With r²SCAN+rVV10, we obtain for a (1 0 2)-oriented Mo2AgAsS3 surface in #6 a γ_surf of 0.87 J m-2.
Calculations on a (0 0 1)-oriented CoNaO2 surface in #33 with DFT (r2SCAN) yield a γ_surf of 0.76 J m-2.
With r²SCAN+rVV10, we obtain for a (6 0 -1)-oriented SnZn2Sb2 surface in #12 a γ_surf of 0.56 J m-2.
Calculations on the (031) surface of Ti6Fe24AlSi17 in Immm (no spin) with DFT (r2SCAN) yield a γ_surf of 3.02 J m-2.
Calculations on a (11-20)-oriented Co3Mn2 surface in #166 with DFT (r2SCAN) yield a γ_surf of 2.04 J m-2.
Calculations on a (1 0 3)-oriented Sn2Pd4Co2Sc5Sb3 surface in #119 with DFT (r2SCAN) yield a γ_surf of 1.57 J m-2.
With DFT (r2SCAN), we obtain for a (0001)-oriented GaFe3Sb2 surface in #191 a γ_surf of 0.62 J m-2.
Calculations on a (0001)-oriented IrRuFe surface in #156 with DFT (r2SCAN) yield a γ_surf of 2.30 J m-2.
With DFT (r2SCAN), we obtain for a (1 1 1)-oriented PrH3 surface in #58 a γ_surf of 0.74 J m-2.
Calculations on a (11-20)-oriented CuKTe surface in #194 with DFT (r2SCAN) yield a γ_surf of 0.38 J m-2.
Calculations on a (2 0 -1)-oriented Pd8CoCa6Si3 surface in #12 (spin-paired calculation) with DFT (PBEsol) yield a γ_surf of 1.19 J m-2.
With DFT (r2SCAN), we obtain for a (2 1 0)-oriented V2LaLi2O6 surface in #123 a γ_surf of 1.18 J m-2.
With DFT (r2SCAN), we obtain for the (331) surface of Co2TiSi in Fm-3m a γ_surf of 2.66 J m-2.
With DFT (r2SCAN), we obtain for a (1 0 2)-oriented FeSi surface in #14 a γ_surf of 2.08 J m-2.
Calculations on a (11-20)-oriented CrTb3Nd3SbTe surface in #174 with DFT (PBEsol) yield a γ_surf of 0.91 J m-2.
With DFT (r2SCAN), we obtain for the (101) surface of Zn2Ti3O8 in P21/c a γ_surf of 0.81 J m-2.
Calculations on a (2 1 1)-oriented willemite-II Si3N4 surface with DFT (r2SCAN) (remark: may be polar) yield a γ_surf of 3.11 J m-2. Experiment gives Si3N4 (phase not stated) a mean surface energy of 1.8 J/m² (clean powder surface).
Calculations on the (130) surface of VCr2C in Cmcm (no spin) with DFT (r2SCAN) yield a γ_surf of 3.14 J m-2.
With DFT (PBEsol), we obtain for the (011) surface of CoPd5Si3 in Amm2 (no spin) a γ_surf of 1.76 J m-2.
Calculations on a (1 1 3)-oriented Al4Ni3Tc7V7B14 surface in #38 (spin-paired calculation) with DFT (r2SCAN) yield a γ_surf of 2.42 J m-2.
With r²SCAN+rVV10, we obtain for a (1 0 1)-oriented GaInZnS4 surface in #82 (remark: may be polar) a γ_surf of 0.69 J m-2.
Calculations on a (1 0 1)-oriented CoMnSi2 surface in #4 with DFT (r2SCAN) yield a γ_surf of 1.77 J m-2.
With DFT (r2SCAN), we obtain for a (1 1 0)-oriented Fe4HfSi2 surface in #58 a γ_surf of 2.33 J m-2.
Calculations on a (0 0 1)-oriented Fe32AsS31 surface in #99 with DFT (r2SCAN) yield a γ_surf of 0.05 J m-2.